Within r²SCAN+D3(BJ), ferroelectric LiNbO3 (space group R3c) (-1% uniaxial strain along [1-100]) is found to have a directional harmonic mean hole mass ⟨1/m$_h$*⟩⁻¹ of 1.907 m_e.
LaYO3 (space group C2/m) (-1% biaxial strain in the (001) plane) was studied in DFT (PBEsol), where its directional harmonic mean hole mass ⟨1/m$_h$*⟩⁻¹ equals 1.882 m_e, its E$_{strain}$ equals 2.687 meV per atom and its avg. in-plane stress (+ = tension) equals -2.737 GPa.